Simulation summary

[r²SCAN] TlCu2Gd2 (Cmmm), 155Gd Mössbauer spectrum: Gd isomer shift relative to the SmPd3 source = 0.30 mm/s, Gd Mössbauer quadrupole coupling constant e²qQ = -0.66 mm/s, V_zz(Gd) = -1.51 ×10²¹ V/m², EFG asymmetry parameter η at the Gd site = 0.18
[r²SCAN+rVV10] MgGdRbTe3 (Cmcm), 155Gd Mössbauer spectrum: Gd isomer shift relative to the SmPd3 source = 0.54 mm/s, Gd Mössbauer quadrupole coupling constant e²qQ = 3.05 mm/s, V_zz(Gd) = 6.94 ×10²¹ V/m², EFG asymmetry parameter η at the Gd site = 0.15